First-principles data

According to BEEF-vdW, Cd3ZnS3Te in P3m1, no. 156 (biaxial ε∥ = +1.5%, (0001) plane) has a lowest zone-center optical phonon frequency (negative if imaginary) of 20.99 cm-1.

At the MACE-MPA-0 (machine-learned potential) level, Hf2SiP3 in P-4m2 shows a lowest zone-center optical phonon frequency (negative if imaginary) of 80.73 cm-1.

According to HISS, the Ta-Ir-Ni compound TaIrNi in P6_3/mmc, no. 194 has a lowest zone-center optical phonon frequency (negative if imaginary) of 70.60 cm-1.

According to r²SCAN, the Ni-Ag-Cu compound NiAgCu3 in Imm2, no. 44 (biaxial ε∥ = +3%, (001) plane) has a lowest zone-center optical phonon frequency (negative if imaginary) of 99.69 cm-1.

At the r²SCAN level, Sn2PbSiO8 in Imm2, no. 44 shows a lowest zone-center optical phonon frequency (negative if imaginary) of 75.05 cm-1, a lattice thermal conductivity at 300 K, averaged over x, y and z of 10.34 W/(m·K) and an average lattice thermal conductivity of the isotopically pure crystal at 300 K of 10.46 W/(m·K).

At the GGA-PBEsol level, MnAl in Pm-3m (+1.6% biaxial strain in the (110) plane) shows a lowest zone-center optical phonon frequency (negative if imaginary) of 316.1 cm-1.

At the PET-MAD-S 1.6+D3(BJ) (machine-learned potential) level, Ba2SrNP in P4/mmm, no. 123 shows a lowest zone-center optical phonon frequency (negative if imaginary) of -46.08 cm-1.

At the GGA-PBEsol level, In6AlP5As2 in R3m, no. 160 shows a lowest zone-center optical phonon frequency (negative if imaginary) of 28.76 cm-1, a lattice thermal conductivity at 300 K, averaged over x, y and z of 23.28 W/(m·K), a lattice contribution to the thermal conductivity normal to the c axis at 300 K of 26.16 W/(m·K), a c-axis κ_lat at 300 K of 17.52 W/(m·K) and an average lattice thermal conductivity of the isotopically pure crystal at 300 K of 23.36 W/(m·K).

According to GGA-PBEsol, Sn5S4Te in R-3m, no. 166 (keeping the Pb5S4Te lattice) has a lowest zone-center optical phonon frequency (negative if imaginary) of -83.05 cm-1.

At the r²SCAN level, SrIr2B2N in I4/mmm, no. 139 (at a pressure of 5 GPa) shows a lowest zone-center optical phonon frequency (negative if imaginary) of 126.2 cm-1.

At the HSE level, manganese zinc cobalt selenide (MnZn2CoSe4) in P-42m, no. 111 shows a lowest zone-center optical phonon frequency (negative if imaginary) of 65.00 cm-1.

At the vdW-DF2 level, indium bismuth telluride (InBiTe2) in R3m, no. 160 shows a lowest zone-center optical phonon frequency (negative if imaginary) of 39.68 cm-1.